According to PBEsol, Mn6SiSnC2 (space group No. 123) (-1.2% isotropic strain within the (001) plane) has a density of states N(E) averaged over approximately EF ± 0.2 eV of 0.659 states/eV per atom, a spin polarization near the Fermi level of -35.07 %, a largest local spin magnetic moment μ_spin of 0.992 μ_B and a mean biaxial stress (tension positive) of -7.194 GPa.
At the HSE06@PBE level, GaPN2O (space group No. 8) (+1.5% isotropic strain within the (001) plane) shows a calculated E_gap of 5.02 eV.
At the LDA level, Co2PCl (space group No. 160) (remark: doubtful: it relaxed to a cell whose proportions differ from the given one's by over 8%) shows a mean atomic volume of 15.0 Å³ per atom.
According to AM05, SrLa (space group No. 221) has an E_f of 0.18 eV/atom.
According to r2SCAN, RuW7 (space group Im-3m) has a density of states N(E) averaged over approximately EF ± 0.2 eV of 0.645 states/eV per atom.
According to PBEsol, ordered Ta1.5Nb1.5Sn (space group No. 155) (with the lattice vectors of Ta3Nb3Ge2) has a mean nearest-neighbour (NN) spacing of 2.629 Å and a mean distance between the tin site and the 12 closest atoms of 2.858 Å.
According to PBEsol, tetragonal BaPbO3 (space group I4/mcm) has a crystal density of 8.347 g cm⁻³, a mean nearest-neighbour (NN) spacing of 2.283 Å, an a of 5.991 Å, a lattice constant c of 8.702 Å and a shortest Pb–X distance (X any atom) of 2.163 Å. Experimentally, BaPbO3 (perovskite type) has a density of 8.352 g/cm³ (X-ray cell volume).
At the PBE level, Pb2MnCuO4 (space group P4/mmm) shows a mean atomic volume of 15.0 Å³ per atom.